Computed values

1. amorphous-phase LaAlO3, one N2 molecule, at one cell's bottleneck, in a ring of 2 Al, 2 La and 4 O atoms, centred 1.66 Å from the nearest atom of the undisturbed glass, closest contact N to O 2.46 Å, at the transition state: r2SCAN+rVV10 (remark: a learned potential made the glass; bonds of the glass change; a lower path may be missing) Bader charge of the molecule -0.19 e, bond length in the molecule 1.121 Å, largest displacement of an atom of the glass 0.99 Å, strain energy of the glass 1.98 eV
2. amorphous-phase TiSi2O6, one Cl2 molecule, static structure, most stable location in one simulation box, center-to-nearest-atom distance in undisturbed glass: 3.06 Å, shortest contact: Cl···O 2.50 Å: r2SCAN+rVV10 (remark: a learned potential made the glass; for the intact gas, which may also react with the glass) Bader charge of the molecule -0.04 e, bond length in the molecule 1.984 Å, largest displacement of an atom of the glass 0.19 Å, strain energy of the glass 0.09 eV
3. ordinary-density a-SiO2 constructed with a bond-switching algorithm, one HF molecule, static structure, most stable location in one simulation box, center-to-nearest-atom distance in undisturbed glass: 2.7 Å, shortest contact: H···O 1.76 Å: r2SCAN+rVV10 (remark: the glass is a bond-switching model) Bader charge of the molecule -0.04 e, bond length in the molecule 0.949 Å, largest displacement of an atom of the glass 0.12 Å, strain energy of the glass 0.06 eV
4. amorphous-phase SnO2, one H2O molecule, static structure, most stable location in one simulation box, center-to-nearest-atom distance in undisturbed glass: 1.72 Å, shortest contact: H···O 1.38 Å: r2SCAN+rVV10 (remark: a learned potential made the glass; bonds of the glass change; for the intact gas, which may also react with the glass) Bader charge of the molecule 0.02 e, longest bond length in the molecule 1.075 Å, largest displacement of an atom of the glass 1.01 Å, strain energy of the glass 1.09 eV, strain energy that stays once the gas is removed 0.04 eV